[r2SCAN meta-GGA] MgW2O6 (Pmn21): unit-cell edge length a = 7.450 Å, b = 5.386 Å, c = 5.146 Å
[r²SCAN+D3(BJ)] Sr2TiO3F2 (P4/nmm): average electron effective mass = 0.89 m_0
[SevenNet-0 (machine-learned potential)] Na7Ag5Sb4O16 (P2) (remark: doubtful: the cell and its end members may not have kept one structure): excess enthalpy over a mechanical mixture of P4122 Ag3SbO4 and P4122 Na3SbO4 = -21.06 meV atom⁻¹
[r2SCAN meta-GGA] ScNi8Au3 (R3m), neutral nickel-site vacancy (site 2 of 4), calculated in a cell of 36 atoms: electronic DOS in a window of about ±0.4 eV centered on the Fermi energy = 1.085 states/eV per atom